First-principles data

According to r2SCAN, a BaPd₂Si(110) slab in Pnma (remark: perhaps lowered by a distortion) has a surface energy of 0.44 J/m2.

According to r2SCAN, the (001) surface of KIr2B2H in P4/mmm (another cut) has a surface energy of 0.73 J/m2.

According to DD-r2SCANH, K₂Ca₂Si₂O₇ in P3̄1m has an excess of the least direct gap over the band gap by DD-r2SCANH of 0.20 eV.

At the PBE surface energies in the Wulff construction level, L1_2-ordered Al₃Ti with Ti richness of 1 shows a share of {100} facets of 5.13 %.

At the r2SCAN level, the (111) surface of Ca2CeO4 in Pbam shows a surface energy of 0.97 J/m2.

According to r2SCAN, SrAcH₅ in I4₁md has a volume of 14.1 Å³/atom.

At the r2SCAN level, La₂MgNi₂ in P4/mbm shows a volume of 22.7 Å³/atom.

According to r2SCAN, RbNaPd₄P₄ in Amm2 has a volume of 21.7 Å³/atom.

According to r2SCAN, LaPt₂Si in Cmcm has a density of 11.57 g/cm³, an energy above competing phases of -30 meV/atom, a cohesive energy of 6.22 eV/atom and a states at Fermi level of 0.57 per eV per atom.

According to r2SCAN, a Pd₈P(010) slab in Cmmm has a work function of 5.28 eV.

According to r2SCAN, La₂Ni₂Zn in Immm has a net moment of 0.00 μB/atom.

At the r2SCAN+rVV10 level, TlScTe₂ in R3̄m shows a density of 6.73 g/cm³, an energy above competing phases of -50 meV/atom and a cohesive energy of 3.97 eV/atom.